Simulation summary

Zr<sub>3</sub>AlC [Pm-3m, #221] / r2SCAN / volumetric mass density 5.63 g/cm^3 / signed distance to the hull of all other phases (positive above) 79 meV atom⁻¹ / crystal binding energy relative to isolated atoms 6.26 eV atom⁻¹ / density of states at the Fermi level 0.41 per eV per atom